Computed values

Compound	Space group	System	Functional	Remark	Result	experiment
TiRu2Zn	Fm-3m	-	r2SCAN	-	magnetic moment 0.0 Bohr magnetons per atom	-
Hf2ZrN3I3	Pmmn	-	HSE06	-	theoretical minimum direct band gap 2.44 eV; theoretical energy gap including spin-orbit interaction 2.32 eV	-
NbSBr	R3m	-	r2SCAN+D4	-	D_calc 5.40 g/cm³; energy relative to the most stable decomposition products 101 meV/atom	-
chalcopyrite MgSiN2	I-42d	-	DD-r2SCANH	-	DD-r²SCANH E_g(min. direct) − E_g(fundamental) 0.22 eV	-
Ba5O4(O2)	Cm	-	a learned potential, harmonic, on a structure that the potential relaxed and DFT didn't	-	wavenumber of the lowest-lying q = 0 optical phonon computed with an ML potential (negative for an unstable mode) 46 cm-1; ML-potential frequency of the top Gamma-point phonon excluding the LO shift 927 cm-1; phonon ω_min over cell-doubling q (ML potential, < 0 if imaginary) 37 cm-1; wavenumber of the largest imaginary mode from a machine-learned force field (written as negative, 0 if absent) 0 cm-1; upper limit of the phonon spectrum predicted by an ML potential 928 cm-1; ⟨ω_ph⟩ (ML potential) 201 cm-1	-
TlB6	Pm-3m	-	isotropic Eliashberg theory in PBEsol	-	superconducting T_c within the isotropic approximation to Eliashberg theory 4.1 K	-
K2MgCdP2	Ibam	-	r2SCAN+rVV10 with independent particles and r2SCAN+rVV10's gap	-	high-frequency dielectric constant ε_∞ in the independent-particle approximation 7.10; polarization anisotropy of the absorption onset 0.42 eV	-
Fr2HfF6	Fm-3m	temperature: 300	Boltzmann equation in PET-MAD, on a structure that the potential relaxed and DFT didn't	-	mean frequency-normalised phonon linewidth at 300 K from MLIP-based Boltzmann transport 40.7 %	-
WS2	R-3m	gap: HSE06, wavelength: 589, thickness: 500	r2SCAN+D4 with independent particles and HSE06's gap, at 589 nm	-	refractive index n at 589 nm (below the direct band gap) 3.74; birefringence Δn at 589 nm for a photon energy below the direct gap 1.277	-
CrSi2-type TaGe2	-	-	isotropic Eliashberg theory in PBEsol	-	superconducting T_c within the isotropic approximation to Eliashberg theory 1.8 K	superconducting temperature = 1.93 K (C40, bulk specimen)
Lu2Te3	Fddd	-	r2SCAN+rVV10	-	magnetic moment 0.0 Bohr magnetons per atom	-
PbSe2	I4/mcm	-	r2SCAN	-	V/N 27 Å3/atom	-
Nd3CuSnS7	P63	-	DD-r2SCANH	4f levels left out	DD-r²SCANH E_g(min. direct) − E_g(fundamental) 0.00 eV	-
ScTaN2	P63/mmc	-	r2SCAN	-	width of the spectral range with hyperbolic behavior 0.00 eV; chroma 5; CIE L* 76; a* (redness/greenness) 1; b* value -5; solar-weighted absorptance of a planar surface 54 %	-
LaWN3	Pna21	-	r2SCAN	-	magnetic moment 0.0 Bohr magnetons per atom	-
AgPbO2	R-3m	-	r2SCAN	-	heat of formation -0.6 eV/atom	-